First-principles data

Ru10SiGe (C2/m) | OFR2 (remark: doubtful: it includes the strain energy of another functional's geometry) | energy of mixing from Ru5Si and Ru5Ge in the Cmmm structure 1.595 meV/atom